Formula  Space group  System  Method  Remark  Result
TiNb2Mn3  P4/mmm  (110) surface plane, 8.5 Å thick film  AM05  -  spin polarisation of the electronic states near the Fermi level -23.57 %; highest spin magnetic moment among all atomic sites 1.505 μB
CrIrAl2  Fm-3m  (110) surface plane, 6.4 Å thick film  DFT-LDA  doubtful  spin polarisation of the electronic states near the Fermi level 13.89 %
CmSe2  P4/nmm  arsenic substitutional on selenium (As(Se)) (8-fold site), 1/16 substitution  DFT (PBEsol)  doubtful  spin polarisation of the electronic states near the Fermi level -1.44 %; net spin magnetization integrated over the cell 55.42 μB
AgCrTe2  R-3m  (11-20) surface plane, 3.9 Å thick film  MGGAC  -  spin polarisation of the electronic states near the Fermi level 100 %; highest spin magnetic moment among all atomic sites 3.507 μB
LiCaCoH6  -  (110)-oriented slab, thickness ~9 Å, Cl replacing the outermost H atoms  r2SCAN meta-GGA  doubtful  spin polarisation of the electronic states near the Fermi level 70.68 %; highest spin magnetic moment among all atomic sites 0.716 μB
Mn2IrAl  F-43m  -  SCAN+rVV10  doubtful  spin polarisation of the electronic states near the Fermi level -8.08 %
TaNbCo5Ni  P4/mmm  neutral antisite niobium on the cobalt sublattice (Nb(Co)) (next to 6 Co, 2 Nb, 2 Ni and 2 Ta), 32-atom host supercell  r2SCAN+rVV10  -  spin polarisation of the electronic states near the Fermi level -27.58 %; highest spin magnetic moment among all atomic sites 1.125 μB
HfMnPd14  P4/mmm  neutral palladium vacancy (V(Pd)) (site 1 of 5), 32-atom host supercell  DFT (PBEsol)  -  spin polarisation of the electronic states near the Fermi level -0.82 %; net spin magnetization integrated over the cell 9.733 μB; highest spin magnetic moment among all atomic sites 3.952 μB